compound, space group, system, method, result
orthorhombic BaY2O4, Cmcm, with the lattice vectors of BaLa2O4, G0W0+BSE, BSE refractive index at 589 nm 2.053
tetragonal Ru3Zn, P4/mmm, with the lattice vectors of Co3Zn, HSE06, lowest optical phonon frequency at Γ (imaginary shown as negative) 173.6 cm⁻¹
tetragonal ordered Zr0.5Ti0.5VSi, P4mm, -, HSE06, calculated electronic band gap 0.0 eV
orthorhombic InAl2NAs2, Imm2, "biaxial ε_∥ = -1.5%, (100) plane", PBEsol, V/N 19 A^3/atom